Calculated properties

When Ta2NbGe6(001) surface (C222, No. 21) (6.8 Å film) is calculated with r2SCAN+SOC, the work function Φ is 4.43 eV. We ran PET-MAD-S 1.6 (machine-learned potential) on HfSn5C6 (P31m, No. 157) and found that its Voigt–Reuss–Hill shear modulus is 75.26 GPa, its Young's modulus (Voigt–Reuss–Hill average) is 190.7 GPa, its highest phonon frequency at q = 0 for the cell used in the calculation is 682.4 cm-1, its ν_VRH is 0.267, its longitudinal wave velocity of the polycrystalline aggregate is 5.702 km/s and its polycrystalline shear wave velocity is 3.217 km/s.